Simulation summary

crystal & symmetry & case & functional & energy given off on taking up H2 [eV per molecule] & mass that the first step takes up as H2 [%] & energy given off on taking up H2O [eV per molecule] & mass that the first step takes up as H2O [%] \\
\hline
Bi$_5$Sc$_9$O$_5$ & P4/n & species: H2 H2O & r2SCAN+rVV10 & 1.98 & 0.09 & 4.44 & 1.1 \\